{"compound": "elementary step CH3CH2I* → CH2CH2I* + H* on Cl-covered Mo(110) with 8.9 preadsorbed Cl atoms per nm²", "system": "1.12 nm² cell", "method": "harmonic transition-state theory on RPBE//rev-vdW-DF2", "remark": "the barrier may be too high, as the path starts above the reactants' lowest state; the layer rearranges into a higher form than its reference, and a lower one may exist; the reactant is unbound in this method, so this means little", "log10 of the rate constant of the forward reaction in s⁻¹ at 200 °C": -13.8, "log10 of the rate constant of the forward reaction in s⁻¹ at 300 °C": -9.4, "log10 of the rate constant of the forward reaction in s⁻¹ at 400 °C": -6.2}
{"compound": "TiSi2(131) surface step SiICH3(ad) → SiCH3(ad) + I(ad) (Strukturbericht C54, Si/Ti-terminated, cell edges a < b < c)", "method": "harmonic transition-state theory on RPBE//rev-vdW-DF2", "log10 of the rate constant of the forward reaction in s⁻¹ at 200 °C": 11.4, "log10 of the rate constant of the forward reaction in s⁻¹ at 300 °C": 11.5, "log10 of the rate constant of the forward reaction in s⁻¹ at 400 °C": 11.6, "log10 kb (s⁻¹ per site, unit coverages) at 300 °C": 2.5}
{"compound": "reaction Ru(tmm)(CO)3* → Ru(tmm)(CO)2* + CO* on Ru(10-15) precovered with 8.9 O per nm²", "system": "1.69 nm² cell, tmm: trimethylenemethane", "method": "harmonic transition-state theory on optB88-vdW//rev-vdW-DF2", "remark": "the same calculation in rev-vdW-DF2 missed its lab check on clean surfaces' barriers; the layer rearranges into a higher form than its reference, and a lower one may exist; an adsorbed state may be short-lived; the layer has a lower arrangement that the search missed; the barrier may be far too high, as the path may not begin at the reactant's lowest pose; the search may have missed a lower arrangement of the layer; may be too fast, as any rise to the separated fragments isn't counted", "log10 of the rate constant of the forward reaction in s⁻¹ at 200 °C": 8.4, "log10 of the rate constant of the forward reaction in s⁻¹ at 300 °C": 9.2, "log10 of the rate constant of the forward reaction in s⁻¹ at 400 °C": 9.8}
{"compound": "O2(ads) → 2 O(ads) on Rh(211) covered with 2.8 CH2CHCH2 nm⁻²", "system": "1.07 nm² cell", "method": "harmonic transition-state theory on rev-vdW-DF2", "remark": "this method missed its lab check on clean surfaces' barriers", "log10 of the rate constant of the forward reaction in s⁻¹ at 200 °C": 10.6, "log10 of the rate constant of the forward reaction in s⁻¹ at 300 °C": 11.1, "log10 of the rate constant of the forward reaction in s⁻¹ at 400 °C": 11.4}
{"compound": "the reaction AlBr2I* → AlBr2* + I* on Al-terminated D023-ZrAl3(110)", "method": "harmonic transition-state theory on RPBE//rev-vdW-DF2", "remark": "the saddle is mainly another motion than the bond's breaking", "log10 of the rate constant of the forward reaction in s⁻¹ at 200 °C": 12.0, "log10 of the rate constant of the forward reaction in s⁻¹ at 300 °C": 12.0, "log10 of the rate constant of the forward reaction in s⁻¹ at 400 °C": 12.1, "log10 kb (s⁻¹ per site, unit coverages) at 300 °C": 9.5, "log10 of the reactive sticking coefficient at 300 °C": 0.0}
{"compound": "CH3CHCH2N(CH3)CH3(ads) → CH3CHCH2(ads) + N(CH3)2(ads) on Ni2Al3(10-11) with Al termination", "method": "harmonic transition-state theory on r2SCAN+rVV10//rev-vdW-DF2", "remark": "the same calculation in rev-vdW-DF2 missed its lab check on barriers", "log10 of the rate constant of the forward reaction in s⁻¹ at 200 °C": 2.1, "log10 of the rate constant of the forward reaction in s⁻¹ at 300 °C": 4.4, "log10 of the rate constant of the forward reaction in s⁻¹ at 400 °C": 6.0, "log10 kb (s⁻¹ per site, unit coverages) at 300 °C": -5.2}
{"compound": "the reaction Mo(N(CH3)2)4* → Mo(N(CH3)2)3* + N(CH3)2* on Si-terminated tetragonal MoSi2(112) precovered with 4.8 H per nm²", "system": "1.65 nm² cell", "method": "harmonic transition-state theory on r2SCAN+rVV10//rev-vdW-DF2", "remark": "the same calculation in rev-vdW-DF2 missed its lab check on clean surfaces' barriers; the saddle has no imaginary mode on a rigid slab; the surface itself rearranges; may be too fast, as any rise to the separated fragments isn't counted", "log10 of the rate constant of the forward reaction in s⁻¹ at 200 °C": 7.7, "log10 of the rate constant of the forward reaction in s⁻¹ at 300 °C": 8.7, "log10 of the rate constant of the forward reaction in s⁻¹ at 400 °C": 9.5}
{"compound": "reaction Ir(MeCp)(cod)* → Ir(cyclo[C(CH2)CHCHCHCH])(cod)* + H* on Ir(211) precovered with 1.1 (MeCp) per nm²", "system": "1.82 nm² cell, cod: 1,5-cyclooctadiene", "method": "harmonic transition-state theory on optB88-vdW//rev-vdW-DF2", "remark": "the same calculation in rev-vdW-DF2 missed its lab check on clean surfaces' barriers; an adsorbate's ring lies on the surface, and has nearly left its metal; may be too fast, as any rise to the separated fragments isn't counted", "log10 of the rate constant of the forward reaction in s⁻¹ at 200 °C": 7.9, "log10 of the rate constant of the forward reaction in s⁻¹ at 300 °C": 8.7, "log10 of the rate constant of the forward reaction in s⁻¹ at 400 °C": 9.3}